Simulation summary

DFT-LDA predicts that tetragonal SrCoMgGa2 (P4/mmm, #123) has a formation energy of -0.32 eV atom⁻¹.
rev-vdW-DF2 predicts that Nb2VSe4Te2 (P3m1) has a formation energy of -0.66 eV atom⁻¹.
HSE06 hybrid DFT gives Co5Ge (P-3m1) a formation energy of -0.22 eV atom⁻¹.
TM predicts that monoclinic AgTe2O5 (C2/c, #15) (remark: doubtful: it includes the strain energy of another functional's geometry) has a formation energy of -0.87 eV atom⁻¹.
DFT (PBEsol) predicts that monoclinic Co2AgPd (P21/m, #11) has a formation energy of 0.15 eV atom⁻¹.
rev-vdW-DF2 gives AlB3N3P (Imm2) a formation energy of -0.60 eV atom⁻¹.
SevenNet-l3i5 (machine-learned potential) gives tetragonal MnCoAl2 (P4/mmm, #123) a formation energy of -0.46 eV atom⁻¹.
TM predicts that Zr4Ni4Si3Ge (Pm) (remark: doubtful: it includes the strain energy of another functional's geometry) has a formation energy of -0.98 eV atom⁻¹.
DFT (PBEsol) predicts that orthorhombic LaZn2In (Pmma, #51) has a formation energy of -0.40 eV atom⁻¹.
HSE06 hybrid DFT predicts that orthorhombic V2Pd3Pt3 (Fmmm, #69) has a formation energy of -0.60 eV atom⁻¹.
SG4 predicts that tetragonal Ta5Al3 (I4/mcm, #140) (remark: doubtful: it includes the strain energy of another functional's geometry) has a formation energy of -0.20 eV atom⁻¹.
r2SCAN meta-GGA predicts that tetragonal Ti6CoPt (I4/mmm, #139) (remark: doubtful: it includes the strain energy of another functional's geometry) has a formation energy of -0.32 eV atom⁻¹.
WC predicts that Sc2PdCu (P4/mmm) has a formation energy of -0.60 eV atom⁻¹.
PET-OMat-S (machine-learned potential) predicts that orthorhombic Sc3Cu4Si4 (Immm, #71) has a formation energy of -0.61 eV atom⁻¹.
AM05 gives orthorhombic Y2Ga3 (Cmcm, #63) (remark: doubtful: it includes the strain energy of another functional's geometry) a formation energy of -0.69 eV atom⁻¹.
DFT-LDA gives orthorhombic InGa4AlAs6 (Pmm2, #25) (remark: doubtful: it includes the strain energy of another functional's geometry) a formation energy of -0.31 eV atom⁻¹.
r²SCAN+rVV10 predicts that orthorhombic NbTiSe4 (Cmmm, #65) (remark: doubtful: it includes the strain energy of another functional's geometry) has a formation energy of -0.96 eV atom⁻¹.
DFT (PBEsol) gives tetragonal Mn4Fe2PbAs (P-4m2, #115) (remark: doubtful) a formation energy of 0.15 eV atom⁻¹.
r2SCAN meta-GGA gives tetragonal In2B2PSb3 (P-4m2, #115) a formation energy of 0.19 eV atom⁻¹.
Experiment gives V2N (P-31m) a formation enthalpy of -264.5 kJ/mol (298 K). HSE06 hybrid DFT predicts that tetragonal V2N (P42/mnm, #136) has a formation energy of -0.97 eV atom⁻¹.
r2SCAN meta-GGA gives MgZnTe2 (P3m1) a formation energy of -0.79 eV atom⁻¹.
r2SCAN meta-GGA gives tetragonal ZrS (P4/nmm, #129) a formation energy of -1.70 eV atom⁻¹.
DFT (PBEsol) gives rhombohedral NiCu2Mn2O6 (R3, #146) a formation energy of -1.12 eV atom⁻¹.
DFT (PBEsol) gives PbCdSe2 (Pmc21) a formation energy of -0.43 eV atom⁻¹.